According to HSE06 ΔSCF on r2SCAN+rVV10 geometries, a C atom (in C2H6NSi; bonded to 3 H and N) of the adsorbed product of the step O-SiH(NMe2)2* → O-SiH(NMeCH2)* + HNMe2 (earlier: SiH(NMe2)3 binds at O-H and loses NMe2 as HNMe2) on hydroxylated α-cristobalite SiO₂(101) (single silanols, 4.9 OH/nm²) (coverage 0.61 per nm²) (remark: not checked against measurements; the product may have lower forms) has a C 1s core-level shift relative to C bonded to 3 H and N in gas-phase SiH(NMe2)3 of 0.27 eV. At the LAK ΔSCF on r2SCAN geometries level, a Ga atom (with a share of the trapped electrons; neighbours O at 1.84, 1.89 and 1.94 Å; nearest metal In at 2.74 Å; 1.8 Å from the defect) at an O vacancy (charge 0; the missing O was bonded to 2 In and 1 Ga; nearest metals In at 1.8 Å, Ga at 1.8 Å, In at 2.5 Å, Ga at 3.6 Å and Ga at 3.6 Å) in a-InGaO (In:Ga = 1:2) (remark: not checked against measurements; a learned potential made the glass) shows a Ga 2p XPS binding energy shift vs. the mean over Ga atoms in the defect-free film of -0.51 eV. At the DFT-LDA level, monoclinic (P21/c) ZrO2 with Sr on 3.12% of the cation sites, compensating vacancies on 1.56% of the O sites and uncompensated vacancies on 3.12% of the O sites (stress-free, one quasi-random Zr31SrO61 cell) (remark: not checked against measurements) shows a theoretical bandgap (counting any defect levels) of 0.6 eV. At the optB88-vdW//rev-vdW-DF2 level, Al(Me-amd)(C2H5)2 adsorbed on Al/Cu-terminated θ-CuAl2(101) (Me-amd: N,N'-dimethylacetamidinate) (remark: the same calculation in rev-vdW-DF2 missed its lab check on binding energies) shows a ΔG_ads (harmonic approximation, 200 °C, 10 Pa) of 0.00 eV, a ΔG_ads (harmonic approximation, 300 °C, 10 Pa) of 0.32 eV and a ΔG_ads (harmonic approximation, 400 °C, 10 Pa) of 0.64 eV. At the DFT (PBEsol) level, the Mo_{Ag}–Va_{Ag} center in elemental silver (in the lowest form on its migration path) (remark: a rival form or path lies close; this method missed its lab check) shows a relaxation volume of -5.1 Å^3. According to harmonic transition-state theory on RPBE//rev-vdW-DF2, the reaction AlH(CH3)2* → AlH(CH3)* + CH3* on Al/Ir-terminated IrAl(110) precovered with 3.9 Al per nm² (1.02 nm² cell) (remark: it may split as it lands; the saddle is mainly another motion than the bond's breaking) has a base-10 logarithm of the forward reaction rate constant in s⁻¹ at 200 °C of 4.1, a base-10 logarithm of the forward reaction rate constant in s⁻¹ at 300 °C of 5.5 and a base-10 logarithm of the forward reaction rate constant in s⁻¹ at 400 °C of 6.5. According to RPBE//rev-vdW-DF2, *POF₃ → *PF₃ + *O over Rh(100) (remark: the reactant is unbound in this method, so this means little) has a reaction barrier measured from the adsorbed reactant of 0.14 eV. According to PBEsol at r2SCAN's lattice, the Be_{In}–S_{P} center in indium(III) phosphide (charge 0, C3v symmetry) has an average Be–P bond length (3 bonds of the defect Be, 64-site supercell, single k-point) of 2.251 Å. According to CCSD(T) with measured sublimation enthalpies and rev-vdW-DF2's formation energy of the solid, the reaction NiCp(NO)(g) + 4 Al(CH3)3(g) → NiAl3(s) + AlCp(g) + HCN(g) + CO(g) + 5/2 H2(g) + 10 CH3(g) has a reaction enthalpy at 298 K of 16.44 eV. At the hybrid DFT (HSE06) level, S on Zn's site in zinc-blende ZnS (space group F-43m) (in its lowest form at each charge) (remark: not checked against measurements) shows a defect relaxation volume for q = 0 of 10.5 Å^3, a (dE_f/dε_∥)_min over orientations, (001) biaxial strain, tension positive, q = 0 of -68 meV/%, a maximum dE_f/dε over defect orientations for biaxial tensile strain in the (001) plane, charge state 0 of 14 meV/%, a strain derivative of the defect formation energy for uniaxial stress along [110] (tensile strain positive), charge state 0, minimum over defect orientations of -37 meV/% and a highest slope of formation energy vs. tensile strain among defect orientations, uniaxial stress along [110], charge 0 of 51 meV/%. At the LAK on r2SCAN geometries level, an In atom (bonded to 5 O; to 6 O without the defect; 2.56 Å from the defect) at an O vacancy (charge 0; the missing O was bonded to 2 In and 2 Zn; nearest metals Zn at 1.5 Å, Zn at 1.6 Å, In at 2.3 Å, In at 2.6 Å and Zn at 2.9 Å) in a-InZnO (In:Zn = 1:2) (remark: such values missed their lab check, which had only other elements; a learned potential made the glass; the sign means little, as η is near 1) shows a ¹¹⁵In quadrupolar coupling constant C_Q of 158 MHz. At the harmonic transition-state theory on rev-vdW-DF2 level, surface decomposition of CH₂NH₂* to CHNH₂* + H* on the Al termination of Ni₂Al₃(101̄1) (remark: this method missed its lab check on barriers) shows a base-10 logarithm of the forward reaction rate constant in s⁻¹ at 200 °C of -1.6, a base-10 logarithm of the forward reaction rate constant in s⁻¹ at 300 °C of 1.1, a base-10 logarithm of the forward reaction rate constant in s⁻¹ at 400 °C of 3.1 and a log10(k_rev/s⁻¹) at 300 °C, per site at unit coverages of 3.4. At the RPBE ΔSCF on r2SCAN+rVV10 geometries level, a Ti atom (in Br2Ti; bonded to 2 Br, and to 4 W of the surface) of reacted TiBr4 (split into Br2Ti (on W) and 2 × Br (on W)) on bare (110)-oriented tungsten surface (coverage 0.88 per nm²) (remark: not checked against measurements; other products may be lower; less sure for a transition metal in a compound) shows a shift in Ti 2p3/2 core ionisation energy (binding energy plus adsorbate-free surface work function) relative to titanium attached to 4 Br in TiBr₄ gas of -4.91 eV. According to harmonic transition-state theory on optB88-vdW//rev-vdW-DF2, (CH₃)₃CNH₂* → CH₃C(CH₂)(CH₃)NH₂* + H*, Ru(0001), 1.9 chd nm⁻² precoverage (1.59 nm² cell, chd: 1,3-cyclohexadiene) (remark: the same calculation in rev-vdW-DF2 missed its lab check on clean surfaces' barriers; any barrier to entering the layer is left out; may be too fast, as any rise to the separated fragments isn't counted) has a log10 of the reactive sticking probability at 300 °C, assuming no blocking by the layer of -0.3. At the G0W0@ωB97X-D3(BJ)//ωB97X-D3(BJ) level, gaseous SnMe3(OCH2CF3) (name: trimethyl(2,2,2-trifluoroethoxo)tin) (remark: not checked against measurements) shows a BE of occupied level 20 (levels counted from the highest, degeneracies grouped) of 24.4 eV, a BE of occupied level 21 (levels counted from the highest, degeneracies grouped) of 30.5 eV, a BE of occupied level 22 (levels counted from the highest, degeneracies grouped) of 38.0 eV and a BE of occupied level 23 (levels counted from the highest, degeneracies grouped) of 40.6 eV. According to harmonic transition-state theory on rev-vdW-DF2, the elementary step SiH₃Cl* → SiH₂Cl* + H* on Mo₃Si(110) (Si termination) with N(CH₃)₂ pre-adsorbed at 3.7 per nm² (1.35 nm² cell) (remark: this method missed its lab check on clean surfaces' barriers; the layer rearranges into a higher form than its reference, and a lower one may exist; the search may have missed a lower arrangement of the layer) has a log10(k_rev/s⁻¹) at 300 °C, per site at unit coverages of 12.5 and a log10 of the reactive sticking probability at 300 °C, assuming no blocking by the layer of 0.0. At the hybrid DFT (HSE06) level, hydrogen interstitial defect in amorphous In-Si-Zn oxide of metal composition In:Si:Zn = 3:1:2 (145-atom sample no. 4, Fermi level at the conduction band minimum, against ½H2) (remark: a learned potential made the glass; not checked against measurements) shows a formation energy of the energetically most favourable site, charge +1 of -0.92 eV and a formation energy of the charge -1 defect at its most stable site, with only hydrides counted in the -1 state of 0.47 eV. According to harmonic transition-state theory on RPBE//rev-vdW-DF2, the dissociation of SiH₃N(C(CH₃)(NCH(CH₃)₂))(CH(CH₃)₂)* into iPr-amd* and SiH₃* on the Cu(111) surface (iPr-amd: N,N'-diisopropylacetamidinate) has a log10(k_rev/s⁻¹) at 300 °C, per site at unit coverages of 3.3 and a log10 of the probability of reaction per surface impingement from the gas at 300 °C of -23.5. According to DD-r2SCAN, a vanadium-for-Zr substitution in monoclinic zirconium dioxide (net spin 0 μB at charge +1 and 1 μB at charge 0) (remark: the host also self-traps holes; such values missed their lab check) has a vertical luminescence energy for valence-band hole capture, initial defect charge 0 of 0.94 eV and a vertical optical transition energy for hole ionization at q = +1 of 3.31 eV. According to r2SCAN+rVV10, the etch step (*Si)GeH2Cl + H2O(g) → *SiH + GeH2Cl(OH)(g) (H2O breaking the last Ge-Si back bond) on (111)-oriented silicon in which every top surface atom carries one H atom (1.15 nm² cell) (remark: not checked against measurements) has a pre-reaction adsorption energy (negative = favorable) of -0.24 eV, an energy of the separated products relative to the separated reactants of 0.26 eV, an energy change on forming the adsorbed products from the separated reactants of 0.07 eV and an energy required to desorb the volatile reaction product of 0.18 eV. According to RPBE on r2SCAN geometries, interstitial Sb in amorphous Ni₆₀Nb₄₀ (relaxed from the largest voids, mean over sites) (remark: the same calculation in r2SCAN missed its lab check; a learned potential made the glass; single hops understate the barrier to diffusion) has a lowest barrier for a single hop of 1.57 eV. According to ωB97M-V//ωB97X-D3(BJ), the gas-phase dissociation IrCp(CO)(NCMe)⁻ → IrCp(CO)⁻ + MeCN (NCMe: acetonitrile) (remark: not checked against measurements; the ion may have a lower form) has an energy of dissociation at 0 K of 0.68 eV. According to RPBE, grain-boundary diffusion of Al in the bcc Mo Σ13 (510)[001] symmetric tilt boundary (remark: the same calculation in r2SCAN missed its lab check; may depend on the cell's width) has an Al–V pair migration energy along [001] (Mo sites) of 1.63 eV and an aluminum interstitial or interstitialcy migration barrier in the [15̄0] direction of 3.95 eV. At the PBEsol on rescaled r2SCAN geometries level, Sᵢ diffusion in orthorhombic dimolybdenum carbide (space group Pbcn) (at rest S takes a site of C and pushes that atom out) (remark: not checked against measurements; the lowest interstitial has a host atom off its site, which may take a high barrier to reach; in the undisturbed crystal it would dissolve less, bind to vacancies more strongly and perhaps move faster; reaching this path from the most stable site may cost more) shows an Em along [001] (no ZPE) of 1.29 eV and a diffusion barrier along [001] with r2SCAN zero-point correction of 1.27 eV. According to r2SCAN on HSE06 geometries, the Al_{Si}–Al_{Si} center in 4H-silicon carbide (4H polytype, charge -1, spin 1/2, on the hexagonal site of Si and the hexagonal site of Si, about Cs symmetry, nucleus: Si with 4 C at 1.87 to 1.90 Å, 4.77 Å from the atom with the most spin, mean of 2 alike) (remark: rough, as it's sensitive to the k-mesh; the isotropic part lacks core polarization) has a ²⁹Si Fermi contact term of 12.9 MHz and an anisotropic part b of the silicon-29 hyperfine interaction (where A∥ = a + 2b) of -2.72 MHz. According to ωB97X-D3(BJ), gaseous YPhCl2 (name: dichloro(phenyl)yttrium) has a zero-point energy EZP of 2.507 eV. According to optB88-vdW//rev-vdW-DF2, the reaction Ir(cod)(Cp)* → Ir(Cp)* + cod* on Ir(211) (cod: 1,5-cyclooctadiene) (remark: the same calculation in rev-vdW-DF2 missed its lab check; an adsorbate's ring lies on the surface, and has nearly left its metal; the barrier may be far too high, as the path may not begin at the reactant's lowest pose; only an estimate, as no saddle converged) has a reaction barrier measured from the adsorbed reactant of 4.71 eV. According to CCSD(T)//ωB97X-D3(BJ), the gas-phase dissociation Mo(CO)(PMe3) → Mo(CO) + PMe3 (remark: not checked against measurements; some of this molecule's thresholds have a large triples correction) has a BDE at 0 K of 1.74 eV. According to DD-PBE0 on HSE06 geometries, the Zn_{Al}–Va_{Al} center in alpha-aluminum oxide (space group R3̄c) (charge -2, spin 1, about C1 symmetry, nucleus: O with 2 Al at 1.85 to 1.90 Å and 1 Zn at 2.12 Å, 3.25 Å from the atom with the most spin) has an isotropic part of the ¹⁷O hyperfine tensor of -27.7 MHz, a ¹⁷O anisotropic HFCC A_aniso (A∥ = A_iso + 2A_aniso) of -62.6 MHz, a CQ(¹⁷O) of -14.6 MHz and an integrated spin magnetization in the atom's Voronoi volume of 0.818 electrons. According to DFT (r2SCAN), the Al_{La}–Va_{O} center in A-type lanthana (charge -1, at a 4-fold site of O, C1 but nearly Cs symmetry, local vibrational mode: the highest of 2) has a normalized kinetic energy distribution (KED) weight in the mode for a neighboring O atom 1.84 Å away from the defect's Al of 0.39, a fraction of the mode's kinetic energy localized on the defect's Al atom of 0.29, a normalized kinetic energy distribution (KED) weight in the mode for a neighboring O atom 1.85 Å away from the defect's Al of 0.14 and an angle of the mode eigenvector to the crystallographic c axis at the defect's aluminum atom of 90 °. According to DD-r2SCAN, Sb on Hf's site in HfZrO4 (space group Pc) (net spin 0 μB at charge -3 and 1 μB at charge -4, in a metastable form at charge -4) (remark: one charge is never the lowest (negative U); the same atoms are lower as another defect; the host itself traps this carrier about as well) has an E(−4/−3) - E_VBM of 5.92 eV and an E_CBM - E(−4/−3) of 0.41 eV. At the TASK on r2SCAN geometries level, orthorhombic MgZnO₂ (Pmc2₁) doped with Si at 3.12% of the Mg sites, i.e. 6.6×10²⁰ Si per cm³ (ordered alloy, periodic array of neutral dopants, at the undoped r2SCAN lattice, no spin-orbit coupling) (remark: the same calculation in HSE06 missed its lab check; the Fermi level is uncertain) shows a Fermi energy referenced to the VBM of 4.636 eV and a blue shift of the absorption edge of 0.866 eV.